Simulation summary

Calculations on BaMgZr2O6 (I-42m) with SevenNet-0+D3(BJ) (machine-learned potential) (remark: doubtful: the cell and its end members may not have kept one structure) yield an energy of mixing from BaZrO3 and MgZrO3 in the I4/mcm structure of -33.33 meV/atom.